[a mean-field microkinetic model on RPBE//rev-vdW-DF2 (worse than guessing on published processes)] thermal ALD of CuAl2 on Al-terminated θ-CuAl2(001) from [Cu(iPr-amd)]2, then AlI3, then H2, doses: 10 Pa for 2 s then 100 Pa for 10 s then 100 Pa for 10 s, with 5 s purges, iPr-amd: N,N'-diisopropylacetamidinate (remark: this model missed its lab check; the precursor already loosens a ligand as it lands; the model has no sink for the precursor's carbon, so any that stays limits growth; saturation is unsure, as dense layers rebuild the surface; no growth of CuAl2, with solid C favoured; that may be false, as this functional puts deposition too far uphill): net Al growth per cycle (100 °C) = 0.00 atoms/nm², net Cu growth per cycle (100 °C) = 0.0055 atoms/nm²